DFT results

r2SCAN with semicore states predicts that a Ga atom (bonded to 4 O at 1.83 to 1.86 Å) in reduced-density amorphous InGaZnO<sub>4</sub> (ρ = 5.24 g cm⁻³) (defect-free quenched configuration #7) (remark: such values missed their lab check; a learned potential made the glass) has a ⁷¹Ga quadrupolar coupling constant C_Q of 14.4 MHz.
DD-RSH-CAM predicts that potassium incorporated on the molybdenum sublattice in molybdenite (moly disulfide) [P6<sub>3</sub>/mmc] (remark: not converged with the cell's size; a charge may not be stable; a lower state may be missing) has an ε(2−/3−) − E<sub>v</sub> of 1.46 eV and an E<sub>c</sub> − ε(2−/3−) of 0.00 eV.
GGA-PBEsol gives interstitial nitrogen diffusion in β-gallium sesquioxide [C2/m] (path: the lowest for long-range travel along one line, charge +3) (remark: a rival form or path lies close; not checked against measurements) a lowest principal component of the activation elastic dipole tensor, transition state minus the orientation average of the ground state (positive if the crystal expands) of -3.2 eV, a middle principal value of the elastic dipole difference between the transition state and the orientational average of the ground state, positive for expansion of -2.4 eV and a maximum eigenvalue of the elastic dipole difference P<sub>saddle</sub> − ⟨P<sub>gs</sub>⟩, with ⟨ ⟩ the average over orientations (positive = expansive) of 6.0 eV.
HSE gives the Σ5 (430)/(100)[001] asymmetric tilt grain boundary in diamond-cubic Si (remark: not checked against measurements) a γ<sub>GB</sub> of 0.415 J/m^2.
PBEsol on r2SCAN+rVV10 geometries gives an isolated slab with 6 metal-atom layers built from bulk ferroelectric Pca21 ZrO<sub>2</sub> in the (001) orientation (polarization along c, per 27 Å² cell: 2 H<sub>2</sub>O on each side, 1 H⁺ removed from the positive side and added to the negative side) (remark: not checked against measurements; rough, as the bare film leaves this phase) a total adsorption energy E<sub>ads</sub> of H<sub>2</sub>O per cell, referenced to the clean film (negative = exothermic) of -6.170 eV.
GGA-PBEsol gives a substitutional phosphorus impurity in diamond-cubic germanium [Fd-3m] (defect charge of +1) (remark: the host's gap nearly or wholly closes in this functional) a P–Ge stretching force constant for the 4 nearest Ge neighbors of 4.9 eV/Å².
rev-vdW-DF2 predicts that an in-plane S divacancy in free-standing puckered monolayer GeS (remark: the same atoms are lower as another defect; not checked against measurements) has a formation enthalpy of the neutral defect relative to α-S of 3.77 eV, an E<sub>f</sub> (q = 0, Ge-rich) of 2.84 eV and an E<sub>f</sub> (q = 0, S-rich) of 3.77 eV.
r²SCAN predicts that D019 ZrNi<sub>3</sub> (structure optimized with r2SCAN) has a mean Fermi velocity v<sub>F</sub> of 3.78 ×10⁵ m/s.
PBEsol ΔSCF on r2SCAN geometries gives an O atom (bonded to 3 Hf at 2.04 to 2.16 Å; 3.1 Å from the defect's centre; 4.4 Å into the monoclinic HfO2(010) from the electrode's outer plane) at N on O's site (2.1 Å into the monoclinic HfO2(010) from the electrode's outer plane) in a stack of TiN(001)/m-HfO<sub>2</sub>(010)/TiN(001) stack (remark: atoms' shifts narrowly missed their lab check; one small model of the interface; the stack has a lower, rebuilt form; includes a wider rearrangement of the stack; atoms move off their sites) an E<sub>B</sub>(O 1s, with defect) − E<sub>B</sub>(O 1s, same atom without defect) of 0.97 eV, an O 1s binding-energy shift excluding final-state screening, vs. the same atom with no defect of 0.84 eV and a core-hole screening contribution to the O 1s shift with respect to the same atom in the absence of the defect of 0.13 eV.
rev-vdW-DF2 gives HCl* dissociation into Cl* + H* over Si-terminated PtSi(011) (axis order b < a < c) a stretched Cl-H bond length in the TS geometry (bond breaking) of 1.43 Å, an imaginary frequency of the transition state (magnitude, rigid slab) of 162 cm^-1, a net Bader charge of the adsorbate at the transition state of -0.14 e and a ZPVE correction to the forward barrier height of -0.05 eV.
ωB97M-V/SMD//B3LYP-D4 predicts that the reaction CH<sub>3</sub>C(O)OOH + SiH(NH<sub>2</sub>)<sub>3</sub> → CH<sub>3</sub>COOH + Si(OH)(NH<sub>2</sub>)<sub>3</sub> in aqueous solution (undissociated species, c = 1 mol/L, pure H2O as implicit solvent only) (remark: checked against only a few measurements) has a ΔG<sub>rxn</sub> at 25 °C of -449.9 kJ mol⁻¹ and an E<sub>el</sub>(products) − E<sub>el</sub>(reactants) of -460.0 kJ mol⁻¹.
r2SCAN-D4//ωB97X-D3(BJ) gives the gas-phase ion-pair formation e⁻ + ScCp → Sc⁺ + Cp⁻ + e⁻ (remark: not checked against measurements; an electronic state is unsure) a reaction threshold energy from thermochemistry at 0 K of 8.38 eV.
harmonic transition-state theory on rev-vdW-DF2 predicts that the reaction CF3C(O)O* → CF2C(O)O* + F* on Ir(111) (remark: this method missed its lab check on barriers; the barrier may be too low, as DFT didn't follow the whole path) has a log10 of the rate constant of the forward reaction in s⁻¹ at 200 °C of -2.0, a log10 of the rate constant of the forward reaction in s⁻¹ at 300 °C of 0.7, a log10 of the rate constant of the forward reaction in s⁻¹ at 400 °C of 2.5 and a lg(k<sub>rev</sub>/s⁻¹) at 300 °C, site-normalised, unit coverages of 4.3.
r2SCAN+rVV10 predicts that yttrium incorporated on the arsenic sublattice in alpha-diarsenic tritelluride (Wyckoff letter i, multiplicity 4, bonded to 3 Te, mean bond length 2.67 Å) has a r<sub>min</sub>(Y–Te), charge state q = 0 of 3.03 Å and a displacement of Y from the lattice site in charge state 0 of 0.85 Å.
r²SCAN gives silicon incorporated on the zirconium sublattice in rock-salt zirconium(III) nitride [Fm-3m] (remark: not checked against measurements) a diagonal component of the isotropic elastic dipole tensor, P<sub>11</sub> = P<sub>22</sub> = P<sub>33</sub> (positive for lattice expansion) of -10.4 eV.
ωB97M-V//ωB97X-D3(BJ) predicts that O loss from SOCl⁺ to give SCl⁺ in the gas phase (remark: not checked against measurements) has an energy of dissociation at 0 K of 4.85 eV.
HSE gives LuCd<sub>2</sub> [P6/mmm] (structure optimized with r2SCAN) (remark: the lattice has imaginary phonons at 295 K in one or more functionals) a mean Fermi velocity v<sub>F</sub> of 8.97 ×10⁵ m/s.
TASK on r2SCAN geometries predicts that SiGe (F-43m) with P on 0.926% of the Si sites (2.2×10²⁰ cm⁻³) (ordered alloy, periodic array of neutral dopants, at the undoped r2SCAN lattice, no spin-orbit coupling) (remark: not checked against measurements) has an E<sub>F</sub> relative to the CB edge (undoped host, equal number of excess electrons, jellium countercharge) of 0.103 eV.
RPBE predicts that carborundum (SiC) [P6<sub>3</sub>mc] (4H polytype, pure shear stress on the (10-11) plane in the [-12-10] direction) (remark: the same calculation in r2SCAN missed its lab check) has a theoretical strength in shear τ<sub>th</sub> (first local maximum of the Cauchy stress) of 35.0 GPa.
DFT-LDA predicts that polar orthorhombic (Pca21) ZrO2 with Ti on 6.25% of the cation sites ((111) film at 0% biaxial strain, one quasi-random Zr30Ti2O64 cell) (remark: not checked against measurements) has a lattice constant a of 5.203 Å, a cell parameter b of 4.992 Å and a lattice parameter c of 5.011 Å.
TASK on r2SCAN geometries predicts that InGaZnO<sub>4</sub> (space group R3m) doped with 1.4×10²¹ cm⁻³ Sb on 11.1% of the Zn sites (gallium and zinc occupying different crystal layers, neutral dopant superlattice, r2SCAN cell parameters of the undoped host, SOC excluded) (remark: not checked against measurements) has a doping-induced shift of the lowest level of the split conduction band edge of -1.647 eV, a spectral weight of the lowest level formed by splitting of the conduction band edge E<sub>c</sub> of 28 %, a doping-induced shift of the second-lowest level of the split conduction band edge of 0.349 eV and a spectral weight of the second-lowest sublevel of the split CBM of 70 %.
GGA-PBEsol gives Lu<sub>5</sub>Ge<sub>3</sub>C [P6<sub>3</sub>/mcm] (structure optimized with r2SCAN) a Sharvin conductance per unit area through the (0001) plane of 0.432 ×10¹⁵ S/m², a Sharvin conductance per unit area through the (10-10) plane of 0.199 ×10¹⁵ S/m², a Sharvin conductance per unit area through the (11-20) plane of 0.198 ×10¹⁵ S/m² and a Sharvin conductance per unit area through the (10-11) plane of 0.361 ×10¹⁵ S/m².
PBE0-D3(BJ) gives gaseous AlH3(NMe3) a molecular dipole moment of 5.13 D, a highest occupied molecular orbital (HOMO) energy of -7.35 eV, a calculated HOMO-LUMO separation of 6.91 eV, a ZPE of 377.9 kJ mol⁻¹, a standard entropy S° at 298 K of 344 J/(mol K) and a harmonic ν̃ of the most intense IR band of 761 cm^-1.
DFT-LDA predicts that polar orthorhombic (Pca21) ZrO2 with Nd on 6.25% of the cation sites and compensating vacancies on 1.56% of the O sites (stress-free, one quasi-random Zr30Nd2O63 cell, uniform polarization reversal through the tetragonal structure) (remark: not checked against measurements) has an energy barrier for polarization reversal of 35.9 meV per formula unit, an energy of the polarization-reversed state with respect to the starting state, for a fixed dopant arrangement of 26.5 meV per formula unit and a P<sub>s</sub> = ΔP/2 along the c axis of 48.4 μC cm⁻².